formula; symmetry; case; method; directional harmonic mean hole mass ⟨1/mh*⟩⁻¹ [m_e]
SrI2; Fm-3m; +3% biaxial strain in the (001) plane; GLLB-SC; 0.683